BaNiSe2 in P4/nmm
functional: DFT (r2SCAN)
computed bandgap: 0.00 eV

La5CuS8 in I-4
functional: hybrid DFT (HSE06)
computed bandgap: 2.00 eV